Computed values

crystal, case, method, remark, effective Hubbard correlation energy U of the defect [eV]
molecular O2 interstitial defect in a-InGaZnO4, "next to a void, where at charge 0 it settles as molecular O2 in the triplet state, one O lacking metal bonds and the other forming a 2.46 Å bond to Zn", HSE06 (relaxed in HSE06), "a learned potential made the glass; not checked against measurements, and a related check on crystals missed; one site in one model", 0.97